First-principles data

Formula	Space group	Case	Method	Result
Al₃P₂As	I4̄m2	+2% biaxial strain parallel to (001)	GFN1-xTB (tight binding)	energy relative to the unstrained cell 4.822 meV/atom; mean in-plane stress, positive in tension 1.746 GPa
BaCuAuF6	C2	-	r²SCAN+D3(BJ)	volume 15.5 Å³ per atom